We ran HSE06 on r2SCAN geometries on an O atom (bonded to 2 In, 1 Ga and 1 Zn; 3.98 Å from the defect) at an O vacancy (charge +2; the missing O was bonded to 1 In and 2 Ga; nearest metals Ga at 2.1 Å, In at 2.2 Å, Ga at 2.4 Å, Zn at 3.0 Å and Ga at 3.0 Å) in amorphous InGaZnO4 (cooled at 270 K/ps) (remark: such values missed their lab check; a learned potential made the glass; includes a lasting rearrangement of the glass) and found that its ¹⁷O quadrupolar coupling constant C_Q is 3.46 MHz.